Task: estimate the DFT-r2SCAN result for the (02-21) surface of Sr2CaOs9Pt3Sb36 (P-3).
Answer: E_surf 1.0 J m⁻²

Task: estimate the DFT-PBEsol result for Ti₃V₅Al (Imm2).
Answer: ΔH_f 0.0 eV/atom

Task: estimate the DFT-r2SCAN result for HfCuSi (I4/mmm).
Answer: ΔH_f -0.6 eV/atom

Q: What does r²SCAN+U give for Tl₂MoO₄ (C2)?
A: The calculated density is 6.91 g/cm^3 and the formation energy ΔE_cp relative to the most competing phases is -82 meV per atom.

Q: What does Boltzmann equation in r²SCAN give for MgPtO₃ (C2/m)?
A: The coherence fraction κ_C/(κ_P + κ_C) at room temperature from r2SCAN BTE calculations is 2.53 %, the highest-to-lowest directional ratio of lattice thermal conductivity κ_l at room temperature obtained by solving the BTE with r2SCAN force constants is 3.44, the minimum over directions of the lattice thermal conductivity κ_l at room temperature from r2SCAN Boltzmann transport is 4.01 W/m-K, the mean relative phonon linewidth at room temperature (BTE, r2SCAN) is 2.07 % and the r2SCAN direction-averaged lattice thermal conductivity κ_L at room temperature is 9.8 W/m-K.

Task: estimate the HSE06+D3 result for KLaSn₃Te₅ (R3m).
Answer: calculated bandgap 0.6 eV

Q: What does DFT-r2SCAN give for FeBe₄ (I4/m) (no spin)?
A: The ΔH_f is 0.0 eV/atom.

Task: estimate the Boltzmann equation in PET-MAD, on a structure that the potential relaxed and DFT didn't result for La₄O₅Te (P3̄m1) (temperature: 300).
Answer: relative weight of the Wigner coherence term in κ_lat at room temperature (BTE with an ML interatomic potential) 11.90 %, 4ph share of the total scattering rate of heat-carrying phonons at room temperature (phonon BTE with an ML potential) 12.6 %, phonon mean free path at 50% cumulative lattice thermal conductivity at room temperature (BTE, machine-learning potential) 8.4 nm, κ_L along a at room temperature (MLIP, BTE) 2.19 W/m-K, MLIP-BTE κ_l ∥ b at room temperature 2.19 W/m-K and κ_L,c(300 K) from MLIP + phonon BTE 2.12 W/m-K